Calculated properties

Crystal, Space group, System, Functional, Result
Cs2Te3, Cmc2_1, (201) slab, r²SCAN+rVV10, E_surf 0.30 J m-2
CuBS2, R3c, -, r2SCAN, shear modulus 16 GPa; modulus of elasticity in tension 43 GPa
Lu7BiMo4O24, C2, (100) surface, r²SCAN+U, E_surf 1.06 J m-2
scandium monosilicide, I4_1/amd, spin-orbit: if heavy, r2SCAN, "ρph(300 K) along the best-conducting direction (r2SCAN, SOC-corrected where applicable) 33.72 micro-ohm cm; maximum-to-minimum directional resistivity ratio from r2SCAN with any spin-orbit coupling correction 1.47; phonon-limited resistivity at 77 K from the Ziman formula (r2SCAN, including any spin-orbit correction) 3.05 micro-ohm cm; r2SCAN phonon-limited temperature coefficient of resistivity α at 300 K with any correction for spin-orbit coupling 0.409 % per K; Drude relaxation time at 300 K 15.1 fs; plasma energy ħω_p (r2SCAN) 2.93 eV"